Calculated properties

ScZr₃Al₈ (P3m1) by r²SCAN -> ε″ (interband, 3 eV) 19, ε″ (interband, 5 eV) 11